surface-bound C2H5 on aluminum-terminated NiAl(100) by rev-vdW-DF2 (remark: this method missed its lab check) => formation energy referenced to gas-phase CH4 and H2 0.42 eV
adsorbed C2H5 on Ru(0001) with preadsorbed CH2CHCH2 at 2.9 per nm², 1.02 nm² surface supercell by optB88-vdW//rev-vdW-DF2 (remark: the same calculation in rev-vdW-DF2 missed its lab check on clean surfaces) => formation energy referenced to gas-phase CH4 and H2 1.01 eV, adsorption energy difference from the bare surface (positive if weaker) 0.19 eV
atomic Al adsorbed on Al/Cu-terminated θ-CuAl2(101) by rev-vdW-DF2 (remark: this method missed its lab check) => formation energy, Al(s) reference 0.02 eV
cyclopentadienyl adsorbed on Ir(100) by r2SCAN+rVV10//rev-vdW-DF2 (remark: the same calculation in rev-vdW-DF2 missed its lab check) => formation energy referenced to gas-phase CH4 and H2 3.26 eV